InBiSe3 (No. 160), Mg(In), Δμ at the growth limit of lowest defect ΔHf by r²SCAN+rVV10 with HSE06 band edges → formation energy (EF = Eg/2) 0.31 eV
GeNb2O6 (No. 9), As(Ge), Δμ at the growth limit of lowest defect ΔHf by r²SCAN with HSE06 band edges (remark: further charges may be stable) → formation energy (EF = Eg/2) 0.47 eV
tellurantimony (antimony telluride), Sb(i), Δμ at the growth limit of lowest defect ΔHf by r²SCAN+rVV10 with HSE06 band edges → formation energy (EF = Eg/2) 1.93 eV
InSiTe (No. 166), F(Te), Δμ at the growth limit of lowest defect ΔHf by r²SCAN+rVV10 with HSE06 band edges → formation energy (EF = Eg/2) 1.17 eV
HfAgKTe2Se (No. 11), V(Ag), Δμ at the growth limit of lowest defect ΔHf by r²SCAN+rVV10 with HSE06 band edges → formation energy (EF = Eg/2) 0.01 eV
BaSc2Te4 (Pnma), I on Te's site, site 4c at 0.3 0.25 0.85, in the growth that favours it most by r²SCAN+rVV10 with HSE06 band edges → formation energy (EF = Eg/2) 0.12 eV
VNbCu6Te8 (No. 111), Ti(Nb), Δμ at the growth limit of lowest defect ΔHf by r²SCAN+rVV10 with HSE06 band edges → formation energy (EF = Eg/2) -0.27 eV
CdBeSi2P4 (No. 82), Li(Cd), Δμ at the growth limit of lowest defect ΔHf by r²SCAN with HSE06 band edges → formation energy (EF = Eg/2) 0.35 eV
calcium scandate (No. 227), Ca(Sc), Δμ at the growth limit of lowest defect ΔHf by r²SCAN with HSE06 band edges (remark: further charges may be stable) → formation energy (EF = Eg/2) 0.05 eV
magnesium germanium nitride (No. 8), V(Ge), 2a position, fractional coordinates 0.75, 0, 0.27, equilibrated with the crystal's decomposition phases by r²SCAN with HSE06 band edges (remark: further charges may be stable) → formation energy (EF = Eg/2) 6.57 eV
CuMg2GaSe4 (I-42m), Ga on Mg's site, in the growth that favours it most by r²SCAN with HSE06 band edges (remark: further charges may be stable) → formation energy (EF = Eg/2) 0.08 eV
wurtzite cadmium selenide (No. 186), In(Cd), Δμ at the growth limit of lowest defect ΔHf by r²SCAN+rVV10 with HSE06 band edges → formation energy (EF = Eg/2) -0.44 eV